| compound | method | remark | binding energy (positive if they attract) (between neutral defects) [eV] |
|---|---|---|---|
| substitutional Te at one S site next to a vacant S site in the same S plane of freestanding single-layer 2H-MoS2 | r2SCAN+rVV10 | not checked against measurements | 0.04 |